DFT results

Ga<sub>2</sub>AlP<sub>3</sub> (space group P3m1), -1% isotropic strain within the (0001) plane by mTASK => calculated E<sub>g</sub> (direct) 3.306 eV
MgHgSeTe (space group Cm) by DFT-HSE06 => hole eff. mass (directional harmonic avg.) 0.231 m_e